Simulation summary

rev-vdW-DF2 run on Mo(CO)₆(ads) on NH-precovered Mo(321) with a NH areal density of 10.8 × 10^14 cm⁻², surface cell area 1.67 nm² finished: longest intra-adsorbate Mo-C bond length = 2.06 angstrom, longest intra-adsorbate C-O bond length = 1.16 angstrom